DFT results

non-crystalline Al2O3 carrying 7.2 OH per nm² of surface, surface Al atom (bonded to 5 O, and to S of the adsorbate; 2.0 Å below the adsorbate-free surface's top heavy atom) beside intact adsorbed MeSH, coverage = 0.90/nm2 / PBEsol ΔSCF on r2SCAN+rVV10 geometries (remark: its lab check passed, but had no case like this; one small patch, and a learned potential made the glass; the surface is metastable, as it has a lower form) / Al 2p3/2 relative binding energy (substrate line set to zero): 0.59 eV